r²SCAN+rVV10 gives Rb2CdSnBr6 [R-3] an effective hole mass parallel to the ab plane of 0.74 mₑ and a hole effective mass along the c axis of 0.77 mₑ.
r2SCAN predicts that Rb2Cr2UO10 [P-1] has a hole effective mass m_h* at 17° from [001] of 43 mₑ.
r²SCAN+rVV10 gives K3NpS4 [P2/c] a hole effective mass along the c axis of 2.9 mₑ and a b-axis hole effective mass of 44 mₑ.
r²SCAN+U+rVV10 gives Fe2TiCl8 [C2/m] a b-axis hole effective mass of 8.8 mₑ and a hole effective mass along the c axis of 9.7 mₑ.
r²SCAN+U predicts that NiMnP2O7 [C2] has a b-axis hole effective mass of 9.2 mₑ and a hole effective mass at 31 degrees from the direction perpendicular to the bc plane of 14 mₑ.
r2SCAN predicts that Sr3Ge2O7 [I4/mmm] has an effective hole mass parallel to the ab plane of 3.5 mₑ and a hole effective mass along the c axis of 1.9 mₑ.
r²SCAN+rVV10 gives stannite Cu2ZnSiTe4 an effective hole mass parallel to the ab plane of 0.41 mₑ and a hole effective mass along the c axis of 0.42 mₑ.
r2SCAN gives NH4CsF2 [Pnma] a b-axis hole effective mass of 5.7 mₑ, a hole effective mass along [100] of 12 mₑ and a hole effective mass along the c axis of 20 mₑ.
r2SCAN gives CuRuF6 [P-1] a hole effective mass m_h* at 7° from [001] of 1.7 mₑ, a m_h* (13° from b*) of 5.3 mₑ and a hole effective mass at 14° from the a axis of 8.6 mₑ.
r2SCAN gives Ag2TeO5 [Cc] a hole effective mass at 11° from the a axis of 3.0 mₑ, an effective mass of holes at 11° to the ab-plane normal of 9.2 mₑ and a b-axis hole effective mass of 13 mₑ.
r2SCAN predicts that TlIF4 [C2/c] has a hole effective mass m_h* at 2° from [001] of 5.1 mₑ, a b-axis hole effective mass of 5.5 mₑ and a hole effective mass at 2 degrees from the direction perpendicular to the bc plane of 40 mₑ.
r2SCAN gives NaPbTaO5 [C2/c] a hole mass along an axis tilted 8° from [101] of 1.5 mₑ, a b-axis hole effective mass of 5.3 mₑ and a hole mass along an axis tilted 15° from [10−1] of 9.2 mₑ.
r²SCAN+rVV10 gives Rb3Pr3ZrS8 [R-3m] an effective hole mass parallel to the ab plane of 0.69 mₑ and a hole effective mass along the c axis of 8.6 mₑ.
r2SCAN gives K2HI2O6Cl [Pca2_1] a hole effective mass along [100] of 1.5 mₑ, a hole effective mass along the c axis of 8.0 mₑ and a b-axis hole effective mass of 12 mₑ.
r²SCAN+rVV10 gives KLaTeSe [R3m] an effective hole mass parallel to the ab plane of 0.72 mₑ and a hole effective mass along the c axis of 3.4 mₑ.
r2SCAN predicts that Rb2O2H2SeCl4 [Cmc2_1] has a b-axis hole effective mass of 1.5 mₑ, a hole effective mass along [100] of 1.6 mₑ and a hole effective mass along the c axis of 9.2 mₑ.